Ga11RuSe30 in P1 | DFT-HSE06 | calculated band gap 1.44 eV
Li2CaSnO4 in I-42m | DFT-r2SCAN | shear modulus 29 GPa | Young's modulus 77 GPa
BaTa<sub>2</sub>Nb<sub>2</sub>O<sub>6</sub> in P4/mmm | DFT-r2SCAN | magnetic moment 0.00 μB per atom
ScAl<sub>2</sub>B<sub>6</sub> in P6/mmm, (0001) slab | DFT-r2SCAN | surface energy 1.61 J/m²
Zr<sub>4</sub>O in R-3, (11-26) slab | RPBE | adsorption energy of H by RPBE -1.15 eV
InSbO3 in Pna21 | DFT-r2SCAN | shear modulus 37 GPa | Young's modulus 99 GPa
Rb4SnO3 in Pbca, O vacancy | r2SCAN+rVV10, against HSE06's band edges | defect's deepest level, from the nearer band edge 1.38 eV | O vacancy's donor level below the conduction-band bottom 1.60 eV
Ni<sub>7</sub>CrTa<sub>16</sub>O<sub>48</sub> in C2/m | r2SCAN+U | density 8.39 g/cm³ | energy above competing phases 11 meV/atom